First-principles data

NbMoN2 [P-6m2], (11-20) surface, 4.4 Å film; PBEsol; surface energy per unit area: 2.2 J/m^2
hcp copper, (0001)-oriented surface, 6.3 Å film; vdW-DF-cx (remark: doubtful: it includes the strain energy of another functional's geometry); surface energy per unit area: 1.8 J/m^2; vs measured: Cu (Fm-3m): mean surface energy 1.65 J/m²
LuNbO4 [P21], (001) surface, 10.7 Å film; PBEsol (remark: doubtful: it includes the strain energy of another functional's geometry); surface energy per unit area: 2.0 J/m^2
γ′-Cu3Al, (100)-oriented surface, 4.2 Å film; PBE; surface energy per unit area: 1.2 J/m^2
delafossite CuRhO2 [R-3m], (10-10) surface, 4.4 Å film; SCAN (remark: doubtful: it includes the strain energy of another functional's geometry); surface energy per unit area: 1.5 J/m^2
WGeSi [Cmcm], (001)-oriented surface, 11.6 Å film; PET-MAD-S 1.6 (machine-learned potential); surface energy per unit area: 1.7 J/m^2
chalcopyrite CaGeN2, (110)-oriented surface, 3.8 Å film; PBEsol; surface energy per unit area: 1.4 J/m^2
strontium hexaboride [Pm-3m], (110)-oriented surface, 11.9 Å film; SCAN (remark: doubtful: it includes the strain energy of another functional's geometry); surface energy per unit area: 3.1 J/m^2
Zn3S2Se [P3m1], (11-20) surface, 7.7 Å film; PBE (remark: doubtful: it includes the strain energy of another functional's geometry); surface energy per unit area: 0.3 J/m^2
BaSn [Cmcm], (001)-oriented surface, 9.5 Å film; PBE; surface energy per unit area: 0.5 J/m^2
zircon-type BNbO4, (110)-oriented surface, 4.4 Å film; WC; surface energy per unit area: 1.6 J/m^2
theta-alumina, (110)-oriented surface, 11.3 Å film; rigid-ion Morse (force field); surface energy per unit area: 3.0 J/m^2; vs measured: Al2O3 (phase not stated): mean surface energy 0.905 J/m² (face)